First-principles data

Within DFT-r2SCAN, Mo self-diffusion along the Σ3 (112)[1-10] symmetric tilt grain boundary in bcc Mo (remark: this method missed its lab check; may depend on the cell's width) is found to have a change in diffusion activation energy from bulk to boundary (direction of lowest activation energy) of -0.60 eV.
diffusion of Pd along the Σ9 (221)[1-10] symmetric tilt grain boundary of fcc Au was studied in DFT-PBEsol (remark: the same calculation in r2SCAN missed its lab check; may depend on the cell's width), where its change in diffusion activation energy from bulk to boundary (direction of lowest activation energy) equals -0.45 eV and its activation energy in the easiest direction minus the bulk value, plus the segregation energy equals -0.42 eV.